| Formula | Space group | Case | measured | Theory | Remark | Result |
|---|---|---|---|---|---|---|
| monoclinic Mg2Pd3Zn4 | #12 | (010)-oriented surface, t_film = 5.9 Å | - | MS-PBEl | doubtful: it includes the strain energy of another functional's geometry | surface energy 1.26 J/m^2 |
| triclinic Rb6Zr3S2F16 | #1 | pair arrangement: intermediate | - | HSE06 | - | calculated maximum bandgap in the neighbourhood of the Fermi energy 3.971 eV; calculated occupied-unoccupied gap 3.971 eV |
| orthorhombic BaTiO3 | #20 | substitutional Rb on the Ba site (site 2 of 2), 1 out of 6 | - | r2SCAN | - | length of lattice vector a 5.780 Å; b 9.935 Å; lattice constant c 14.07 Å; average of the 12 shortest interatomic distances from the doping site 2.934 Å; per-atom volume change ΔV/V_0 1.138 % |
| orthorhombic VRh5 | #65 | (010)-oriented surface, t_film = 5.6 Å | - | PBEsol | - | work function Φ 4.89 eV |
| orthorhombic MoW3Cr2Pd2N2 | #69 | - | - | r2SCAN | - | ρ 12.80 g/cm³; average distance from each atom to its closest neighbor 2.152 Å; length of lattice vector a 7.751 Å; b 8.142 Å; lattice constant c 8.159 Å; mean separation ⟨d⟩ between molybdenum and its 2 closest neighbors 2.039 Å |
| BaRu2O6 | Pbam | (100) surface, 9.0 Å film | - | r2SCAN | - | surface energy 0.89 J/m^2 |
| CoAl4 | I4/mmm | neutral C interstitial, 25-atom cell, Co-rich | - | r2SCAN | - | energy of formation 0.93 eV |
| rhombohedral HfZr3Se4H8 | #160 | - | - | HSE06 | - | mean atomic volume 12.1 Å^3/atom |
| Ti2CoCuAl4 | R-3m | neutral Al vacancy (8-fold site), 32-atom cell, from the pure elements | - | HSE06 | doubtful: it includes the strain energy of another functional's geometry | energy of formation -2.27 eV |
| tetragonal Rh3Pt | #139 | neutral vacant Rh site (site 2 of 2), 32-atom supercell, Pt-rich conditions | - | r²SCAN+D3(BJ) | - | energy of formation 1.59 eV |
| Au8Al | C2/m | (100) surface, 13.2 Å film | - | HSE06 | - | work function Φ 4.83 eV |
| RhCo3Ni2Al6 | C2/m | (001) surface, 12.2 Å film | - | HSE06 | doubtful | work function Φ 4.80 eV |
| trigonal Si5C | #164 | neutral vacant Si site (site 2 of 5), 36-atom supercell, Si-rich conditions | - | MS2 | doubtful: it includes the strain energy of another functional's geometry | energy of formation 2.79 eV |
| orthorhombic Ba2PbF6 | #71 | (001)-oriented surface, t_film = 6.4 Å | - | HSE06 | - | calculated band gap E_g 5.71 eV |
| Ti3Nb2Al2C3 | R-3m | neutral C vacancy (next to 3 Nb and 3 Ti), 40-atom cell | - | r²SCAN+D3(BJ) | - | DOS near E_F (about ±0.4 eV) 0.380 states/eV per atom |
| trigonal CsYCdBr6 | #149 | - | - | HSE06 | - | length of lattice vector a 7.284 Å; lattice constant c 8.147 Å; ρ 3.609 g/cm³; average distance from each atom to its closest neighbor 2.898 Å; shortest interatomic distance d_min 2.799 Å |
| tetragonal YIr4B4 | #86 | - | - | HSE06 | - | DOS near E_F (about ±0.4 eV) 0.214 states/eV per atom |
| rhombohedral Cd6HgSeTe6 | #160 | neutral vacant Te site (site 4 of 6), 42-atom supercell | - | HSE06 | - | calculated maximum bandgap in the neighbourhood of the Fermi energy 1.223 eV; calculated occupied-unoccupied gap 1.223 eV |
| trigonal GaAlP2 | #156 | substitutional Se on the P site (site 5 of 8), 1 out of 24 | - | r2SCAN | - | length of lattice vector a 3.870 Å; lattice constant c 25.38 Å; average of the 4 shortest interatomic distances from the doping site 2.533 Å; per-atom volume change ΔV/V_0 0.779 % |
| monoclinic PbMn2Br6 | #12 | nanosheet, 2L | - | PBEsol+DMFT | - | highest long-lived on-site d-electron moment in the paramagnetic (PM) phase 4.875 μB; maximum equal-time d-shell moment 4.888 μB |
| tetragonal Ag2GaGeTe4 | #82 | neutral vacant Ga site, 32-atom supercell | - | r2SCAN | - | mean outward NN displacement Δr around the defect -0.174 Å; largest displacement magnitude among host-lattice atoms 0.358 Å |
| CaCoGa4 | P21/m | - | - | HISS | - | DOS near E_F (about ±0.4 eV) 0.349 states/eV per atom |
| Pt2PdIn4 | - | (10-11) slab, approximately 7 Å thick, indexed in the ordered unit cell, with Ga on the outermost In sites | - | HSE06 | - | work function Φ 4.40 eV |
| tetragonal Zr2Pd9Al | #123 | substitutional Sc on the Zr site, 1 out of 4 | - | PET-OMAD-S (machine-learned potential) | - | substitutional energy -0.05 eV |
| Pt2SSe3 | - | Sb substituting for Se (site 5 of 6) in a sheet, 16.7% Sb | - | r²SCAN+rVV10 | doubtful | work function Φ 5.95 eV |
| hexagonal CaYPd4Al2 | #187 | (11-20)-oriented surface, t_film = 4.3 Å | - | PBEsol | - | work function Φ 3.77 eV |
| CaMg2Pd9 | P4/mmm | Pb substituting for Mg, 1 in 4 | - | HSE06 | - | DOS near E_F (about ±0.4 eV) 0.519 states/eV per atom |
| rhombohedral LiLa2FeO6 | #148 | substitutional Mo on the Fe site, 1 out of 4 | - | r2SCAN | not the ground state | net μ_spin per cell 8 μB; maximum local spin moment 2.305 μB |
| tetragonal FeAl3 | #136 | (001)-oriented surface, t_film = 15.7 Å | - | PET-OMat-S (machine-learned potential) | - | surface energy 2.05 J/m^2 |
| trigonal HfSTe | #156 | nanosheet, 2L | - | HSE06+D3(BJ) | - | calculated minimum direct band gap 1.169 eV |
| BaAl2O4 | P6322 | As substituting for O (5-fold site), 3.12% As | undoped BaAl2O4 (P63): band gap 5.8 eV (approximate) | r²SCAN+D4 | - | calculated maximum bandgap in the neighbourhood of the Fermi energy 2.506 eV; calculated occupied-unoccupied gap 0.998 eV |
| Ta8Co3NiAl12 | R-3m | - | - | MACE-MPA-0 (machine-learned potential) | - | shear modulus (VRH average) 104.9 GPa; Hill-averaged Young's modulus 263.9 GPa; elastic constant C11 317.1 GPa; elastic constant C12 111.9 GPa; elastic constant C13 110.1 GPa; elastic constant C33 338.8 GPa |